According to transition-state theory on HSE06-D3(BJ)//r2SCAN+rVV10, the etch step (*Si)2(*SiCl)Si• + CH3Cl(g) → (*Si)2(*SiCl)SiCl + CH3(g) (the dangling bond taking Cl from CH3Cl) on Si(100)-(2×1), with one Cl on each dimer atom (1.18 nm² cell) (remark: this method missed its lab check on barriers; semilocal DFT tends to lower or remove radicals' barriers) has a log10 of the rate per vacant site in s⁻¹ for barrier crossing from the gas phase, 1 Torr and 25 °C of 1.1, a log10 of the rate per vacant site in s⁻¹ for barrier crossing from the gas phase, 1 Torr and 250 °C of 1.8, a log10 of the rate per vacant site in s⁻¹ for barrier crossing from the gas phase, 1 Torr and 600 °C of 2.5, a common logarithm of the elementary-step rate constant in s⁻¹ at 25 °C, referenced to the adsorbed state of 6.3, a common logarithm of the elementary-step rate constant in s⁻¹ at 250 °C, referenced to the adsorbed state of 8.9 and a common logarithm of the elementary-step rate constant in s⁻¹ at 600 °C, referenced to the adsorbed state of 10.3. According to transition-state theory on r2SCAN+rVV10, the etch step (*O)3SiF + HF(g) → (*O)2SiF2 + *OH (HF breaking the Si-O back bond, with a neighbouring group of the surface as the proton's relay) on α-cristobalite SiO2(101) with 4.9 single silanols per nm² (1.63 nm² cell) (remark: this method missed its lab check on barriers) has a log10 of the rate per vacant site in s⁻¹ for barrier crossing from the gas phase, 1 Torr and 250 °C of -10.0, a log10 of the rate per vacant site in s⁻¹ for barrier crossing from the gas phase, 1 Torr and 600 °C of -5.4, a common logarithm of the elementary-step rate constant in s⁻¹ at 25 °C, referenced to the adsorbed state of -19.0, a common logarithm of the elementary-step rate constant in s⁻¹ at 250 °C, referenced to the adsorbed state of -5.9 and a common logarithm of the elementary-step rate constant in s⁻¹ at 600 °C, referenced to the adsorbed state of 1.1. At the transition-state theory on r2SCAN+rVV10 level, the reaction Si3H8(g) + H* → SiH3* + Si2H6(g) (exchange with a surface group; the molecule's Si atom gives one of its own H atoms to the leaving group, and takes the surface's) at a surface Ge atom next to Ge on H-covered Si(001)-2×1 (2.36 nm² cell) (remark: not checked against measurements) shows a log₁₀ of the rate of crossing the barrier from the gas, per free site, in s⁻¹, at p = 1 Torr and T = 400 °C of -9.9, a log₁₀ of the rate of crossing the barrier from the gas, per free site, in s⁻¹, at p = 1 Torr and T = 600 °C of -7.2, a log₁₀ of the rate of crossing the barrier from the gas, per free site, in s⁻¹, at p = 1 Torr and T = 800 °C of -5.5, a log₁₀ of the rate of crossing the barrier from the gas, per free site, in s⁻¹, at p = 1 Torr and T = 1000 °C of -4.2, a log k (base 10, s⁻¹) referenced to the adsorbed state, T = 400 °C of -0.8 and a log k (base 10, s⁻¹) referenced to the adsorbed state, T = 600 °C of 2.4.